Simulation summary

crystal & symmetry & functional & net magnetic moment μ [μB per atom] \\
\hline
cubic mercury thioindate & Fd-3m & r²SCAN+rVV10 & 0.00 \\